Simulation summary

## solid Cd(C8H18O4)(hfac)2 (C8H18O4 has SMILES COCCOCCOCCOC), Pna2_1 molecular solid, Z = 4
r2SCAN+rVV10//rev-vdW-DF2 results
remark: the same calculation in rev-vdW-DF2 missed its lab check on differences between like compounds; melting and decomposition are ignored; a very soft mode may overstate the entropy and pressure
log10(p_vap/Pa) at 25 °C: -7.4
log10(p_vap/Pa) at 75 °C: -3.6
log10(p_vap/Pa) at 125 °C: -0.8
log10(p_vap/Pa) at 175 °C: 1.4
temperature for a sublimation pressure of 1 Torr: 469 K

## α-cristobalite SiO2 (101) with silanol number αOH = 4.9 nm⁻² (single silanols), Si atom (in H5O3Si2; bonded to 3 H and Si) of the adsorbed product of the step O-SiH2(SiH3)* + O3 → O-SiH(SiH3)(OOOH)* (earlier: Si3H8 binds at O-H and loses SiH3 as SiH4), areal coverage of 0.61 per square nanometer
HSE06 ΔSCF on r2SCAN+rVV10 geometries results
remark: not checked against measurements; the product may have lower forms
Si 2p3/2 core-level shift with respect to Si bound to 3 H and another Si in gaseous Si3H8: -0.42 eV